Simulation summary

Ge2BiSb3Te8 in Cm by HSE06 → computed widest gap near the Fermi level 0.416 eV, computed gap between filled and empty levels 0.416 eV